We ran rev-vdW-DF2 on a single Mg adatom on Cl-terminated Si(111) (one Cl per surface Si atom) (remark: the same calculation in r2SCAN+rVV10 missed its lab check on barriers; the adatom is metastable, as it's lower once it enters or rearranges the surface) and found that its hopping diffusion barrier in the easiest direction is 0.288 eV.
We ran r²SCAN with half a core hole on an O atom (neighbours Ga at 1.83 Å (which has 4 O), In at 2.05 Å (5 O), In at 2.23 Å (6 O)) in amorphous InGaZnO4 cooled from the melt at 3 K/ps (defect-free, quenched sample 5, 1 eV broadening, energy scale calibrated to ZnO's measured peak) (remark: not checked against measurements; a learned potential made the glass) and found that its peak cross-section of the O K-edge absorption (1st of 4 peaks) is 0.99 Mb, its peak cross-section of the O K-edge absorption (2nd of 4 peaks) is 0.95 Mb, its peak cross-section of the O K-edge absorption (3rd of 4 peaks) is 0.82 Mb and its peak cross-section of the O K-edge absorption (4th of 4 peaks) is 0.43 Mb.
We ran DD-PBE0 on HSE06 geometries on the Ge–Mn complex (Ge_Ga–Mn_Ga) in wurtzite GaN (charge +1, spin 2, about C1 symmetry, nucleus: Ga with 4 N at 1.94 to 1.95 Å, 3.16 Å from the atom with the most spin) (remark: the isotropic part lacks core polarization) and found that its isotropic ⁶⁹Ga hyperfine coupling a is 16.0 MHz and its axial ⁶⁹Ga hyperfine coupling b (A∥ = a + 2b) is 1.07 MHz.
When Pt at an interstitial site in 3C-SiC (space group F-43m, cubic) (charge +2, no free-carrier scattering, 1e20 defects/cm³) is calculated with r²SCAN + T-matrix and Boltzmann transport (remark: this method missed its lab check on dopants that give free carriers; the defect's scattering is probably a little low), the mean phonon-defect scattering rate from the force-constant change alone (2 THz) is 0.29 ns⁻¹, the mean phonon-defect scattering rate from the force-constant change alone (3 THz) is 1.7 ns⁻¹, the mean phonon-defect scattering rate from the force-constant change alone (4 THz) is 6.7 ns⁻¹, the mean phonon-defect scattering rate from the force-constant change alone (6 THz) is 67 ns⁻¹, the mean phonon-defect scattering rate from the force-constant change alone (8 THz) is 190 ns⁻¹ and the mean phonon-defect scattering rate from the force-constant change alone (12 THz) is 140 ns⁻¹.
When interstitial F at the coincidence interface of IrAl(110) with O-terminated α-quartz SiO2(0001) (one solute atom per 1.27 nm², matched at 10:6 surface cells, rotated by 0°, SiO2 strained by 1.4% and -0.6%) is calculated with r2SCAN (remark: not checked against measurements; an idealized interface, with no sites tried inside the SiO2; the partner has distorted; the host has moments that may be an artifact; the conductor would break within itself first; the fracture surfaces are metastable; the bare oxygen-rich face may have a lower form), the free-surface segregation energy from an interstitial site in bulk IrAl (negative if bound) (solute on the IrAl fracture surface) is -7.27 eV.
When a single Ru adatom at a close-packed step of V(110) is calculated with transition-state theory on r²SCAN+rVV10 with PBEsol's prefactor (remark: this method missed its lab check on barriers), the rate per path of descending the step by a hop (25 °C) is 6.4e-20 s⁻¹, the rate per path of descending the step by a hop (100 °C) is 1.3e-13 s⁻¹, the rate per path of descending the step by a hop (250 °C) is 2.1e-06 s⁻¹ and the rate per path of descending the step by a hop (400 °C) is 0.021 s⁻¹.
We ran rev-vdW-DF2 on HI adsorbed on Mo(110) precovered with 5.3 I per nm² (1.12 nm² cell) and found that its net Bader charge on the adsorbate is -0.03 e, its work function change on adsorption is -0.15 eV and its highest harmonic wavenumber of the adsorbate is 1714 cm-1.
We ran r²SCAN+rVV10 on 5-atom Mg cluster on the Ir(111) surface (unreacted with the surface) (remark: this method missed its lab check) and found that its energy of the heaped or upright form less the flat-lying form is 1.34 eV.
We ran ωB97M-V/SMD//B3LYP-D4 with no outer waters on the ligand-exchange equilibrium [CrO2(OH)2] + C2H4O2 ⇌ [CrO3(C2H4O2)] + H2O in water (ligand, in any protonation state: acetate) (remark: not checked against measurements, and ωB97M-V/SMD's mean absolute error on binding constants is 9.3 log units) and found that its log10 of the equilibrium constant at 25 °C is -3.8 and its standard Gibbs energy of reaction at 25 °C is 21.7 kJ/mol.
We ran r2SCAN on an O atom (bonded to 2 In and 1 Ga; to 1 In and 2 Ga without the defect; 3.31 Å from the defect) at an O vacancy (charge +2; the missing O was bonded to 3 In and 1 Ga; nearest metals Ga at 2.3 Å, In at 2.3 Å, In at 2.4 Å, In at 2.7 Å and Ga at 2.9 Å) in amorphous indium gallium oxide with an atomic In:Ga ratio of 1:2 (remark: not checked against measurements; a learned potential made the glass; without the cell's charged background, about 0.2 eV higher per unit of positive charge; with the core hole its sign may differ) and found that its initial-state O 1s binding-energy shift (relative to its element's mean in the defect-free film) is -0.67 eV and its initial-state O 1s binding-energy shift (relative to the same atom without the defect) is -0.17 eV.
When the band of the symmetric Mo-Cl stretch of Cl bonded to Mo (one mode per cell) at the reacting site before the step O-MoCl4* + SiH4 → O-MoHCl3* + SiH3Cl (earlier: MoCl5 binds at O-H and loses Cl as HCl) on α-cristobalite SiO2(101) with 4.9 single silanols per nm² (1.6 nm² cell) is calculated with rev-vdW-DF2, the mean length of the stretching bonds is 2.262 Å.
We ran PBEsol ΔSCF on r²SCAN+rVV10 geometries on a Ti atom (bonded to 4 N, and to Cu of the surface) of intact adsorbed Ti(NMe2)4 on adsorbate-free Cu(111) (coverage 0.67 per nm²) (remark: not checked against measurements; less sure for a transition metal in a compound) and found that its core-level Ti 2p3/2 binding-energy shift (relative to Ti bonded to 4 N in gaseous Ti(NMe2)4, after adding the adsorbate-free surface's work function) is -0.05 eV.
We ran r²SCAN on r²SCAN+rVV10 geometries on a free-standing (101) film of 5 cation layers cut from tetragonal (P42/nmc) HfO2 (indexed on a 3.6 × 3.6 × 5.2 Å cell, with 1 HCl taken up on each face per 45 Å² cell) (remark: not checked against measurements; the bare film is only metastable) and found that its energy change from the bare film (per HCl taken up, negative if favorable) is -2.056 eV.
We ran ωB97X-D3(BJ) on the silylation channel of the gas-phase VCl4 + SiH2Cl2 reaction leading to V(SiHCl2)Cl3 + HCl and found that its V-Si distance (new bond in the first product) is 2.42 Å, its V-Si Mayer bond order (new bond in the first product) is 0.90, its Hirshfeld charge on the V in the first product is 0.27 e, its H-Cl distance (new bond in the second product) is 1.28 Å and its H-Cl Mayer bond order (new bond in the second product) is 0.99.
We ran transition-state theory with Eckart tunneling on r²SCAN-D4//ωB97X-D3(BJ) on the gas-phase protolysis Rh(EtCp)(CO)2 + N2H4 → Rh(NH2NH)(CO)2 + EtCpH (EtCpH: 1-ethylcyclopentadiene) (remark: the same calculation in ωB97M-V missed its lab check on rates) and found that its log10 of the rate constant in cm³ molecule⁻¹ s⁻¹ (100 °C, high-pressure limit) is -27.6, its log10 of the rate constant in cm³ molecule⁻¹ s⁻¹ (200 °C, high-pressure limit) is -24.9, its log10 of the rate constant in cm³ molecule⁻¹ s⁻¹ (300 °C, high-pressure limit) is -23.1 and its log10 of the rate constant in cm³ molecule⁻¹ s⁻¹ (400 °C, high-pressure limit) is -21.8.
We ran r²SCAN+rVV10 on one He atom on free-standing monolayer 1H-WS2 with a vacancy of one W and three of its S neighbours (cut from the upper face) (at the transition state for passing through) (remark: the defect has reconstructed, with an atom moved to another site) and found that its widening of the opening (mean in-plane move of the nearest W atoms away from the guest) is 0.03 Å, its largest displacement of an atom of the sheet is 0.72 Å, its deformation energy of the sheet is 0.87 eV and its net spin moment is 0.00 μB.